First-principles data

Task: estimate the HSE result for Hf2GaC [P63/mmc].
Answer: density of states N(E) averaged over approximately EF ± 0.4 eV 0.241 states/eV per atom

Q: What does r2SCAN+SOC give for a cadmium-on-zinc substitution (CdZn) in barium lanthanum zinc silicide (BaLaZn2Si2) [P-3m1] (1 in 8)?
A: The density of states N(E) averaged over approximately EF ± 0.4 eV is 0.473 states/eV per atom.

Q: What does r2SCAN+SOC give for zirconium titanium silicide (Zr2Ti3Si4) [P2_1/c]?
A: The density of states N(E) averaged over approximately EF ± 0.4 eV is 0.588 states/eV per atom.

Task: estimate the GGA-PBEsol result for Ni substituting for Pd (site 1 of 2) in Pd2In [Pnma] (1 in 16).
Answer: density of states N(E) averaged over approximately EF ± 0.4 eV 0.427 states/eV per atom

Task: estimate the HISS result for a cadmium-on-aluminum substitution (CdAl) in PdGa4Al intermetallic [I4/mcm] (25% Cd) (remark: doubtful).
Answer: density of states N(E) averaged over approximately EF ± 0.4 eV 0.234 states/eV per atom

Q: What does r²SCAN give for a neutral aluminum antisite on the ruthenium site (AlRu) (next to 8 Al, 3 Ni and 3 Ru) in Ru2CoNi3Al6 intermetallic [P3m1] (48-atom cell)?
A: The density of states N(E) averaged over approximately EF ± 0.4 eV is 0.419 states/eV per atom.

Task: estimate the HSE result for a neutral niobium-site vacancy (VNb) (site 2 of 3) in hafnium niobium titanium carbide (Hf3Nb3TiC7) [Cm] (42-atom cell).
Answer: density of states N(E) averaged over approximately EF ± 0.4 eV 0.180 states/eV per atom

Q: What does HSE12s give for a selenium-on-sulfur substitution (SeS) (site 1 of 2) in Zr6B2CS3 [P-1] (1 in 9)?
A: The density of states N(E) averaged over approximately EF ± 0.4 eV is 0.269 states/eV per atom.

Task: estimate the GGA-PBEsol result for Pt substituting for Pd (site 1 of 4) in Ca2Pd9Bi [P4/mmm] (1 in 18).
Answer: density of states N(E) averaged over approximately EF ± 0.4 eV 0.693 states/eV per atom

Q: What does r2SCAN+D3(BJ) give for a sodium-on-hafnium substitution (NaHf) (13-fold site) in hafnium telluride (Hf3Te2) [I4/mmm] (1 in 15)?
A: The density of states N(E) averaged over approximately EF ± 0.4 eV is 0.477 states/eV per atom.

Task: estimate the r2SCAN-L result for Sr2Ir4InSb3 [P-4m2].
Answer: density of states N(E) averaged over approximately EF ± 0.4 eV 0.567 states/eV per atom

Q: What does GGA-PBEsol give for ScZr3Pd12 intermetallic [P4/mmm]?
A: The density of states N(E) averaged over approximately EF ± 0.4 eV is 0.121 states/eV per atom.

Task: estimate the HSE result for a neutral La vacancy (next to 1 Ga, 3 La and 2 Si) in La8Ga2Si [P-1] (33-atom cell).
Answer: density of states N(E) averaged over approximately EF ± 0.4 eV 0.801 states/eV per atom

Q: What does HSE give for a tin-on-indium substitution (SnIn) in Sc3Rh2In3 intermetallic [P-62m] (1 in 9)?
A: The density of states N(E) averaged over approximately EF ± 0.4 eV is 0.483 states/eV per atom.

Q: What does r2SCAN+SOC give for a neutral indium antisite on the platinum site (InPt) in Rh2PtIn intermetallic [I4/mmm] (32-atom cell)?
A: The density of states N(E) averaged over approximately EF ± 0.4 eV is 0.890 states/eV per atom.

Task: estimate the r²SCAN result for a gold-on-platinum substitution (AuPt) in Pt2Ag intermetallic [I4/mmm] (1 in 18).
Answer: density of states N(E) averaged over approximately EF ± 0.4 eV 0.930 states/eV per atom

Task: estimate the GGA-PBEsol result for Cr substituting for W in WTi2SiC4 [P3m1] (1 in 4) (remark: doubtful: the average over energy may be far from the value at the Fermi level itself, and can even change the other way).
Answer: density of states N(E) averaged over approximately EF ± 0.4 eV 0.281 states/eV per atom and spin polarization around the Fermi energy 9.19 %

Q: What does rVV10 give for a nitrogen-on-selenium substitution (NSe) (next to 2 Ti and 1 Zr) in zirconium titanium selenide (ZrTiSe4) [P2/m] (1 in 16)?
A: The density of states N(E) averaged over approximately EF ± 0.4 eV is 0.233 states/eV per atom.

Q: What does HSE give for a hafnium-on-zirconium substitution (HfZr) (8-fold site) in zirconium lead telluride (Zr5Pb3Te) [P6_3/mcm] (1 in 20)?
A: The density of states N(E) averaged over approximately EF ± 0.4 eV is 0.358 states/eV per atom.

Task: estimate the LDA result for InB4Sb5 [Cm].
Answer: density of states N(E) averaged over approximately EF ± 0.4 eV 0.156 states/eV per atom

Q: What does r2SCAN+SOC give for a neutral carbon-site vacancy (VC) (site 1 of 5) in Zr2Ta4C5Si [Pm] (24-atom cell)?
A: The density of states N(E) averaged over approximately EF ± 0.4 eV is 0.356 states/eV per atom.

Q: What does mBEEF give for As substituting for Pd in A15 V3Pd [Pm-3n] (12.5% As)?
A: The density of states N(E) averaged over approximately EF ± 0.4 eV is 1.111 states/eV per atom.

Task: estimate the MVS result for a gallium-on-copper substitution (GaCu) in Pt2CuAl intermetallic [P4/mmm] (1 in 8).
Answer: density of states N(E) averaged over approximately EF ± 0.4 eV 0.213 states/eV per atom

Q: What does HSE give for NbRuCo4 [F-43m] (remark: doubtful: the cells may be in different spin or electronic states, so their differences needn't come from the stated change)?
A: The density of states N(E) averaged over approximately EF ± 0.4 eV is 0.370 states/eV per atom, the spin polarization around the Fermi energy is -43.50 % and the largest single-site spin moment (m_max) is 2.120 Bohr magnetons.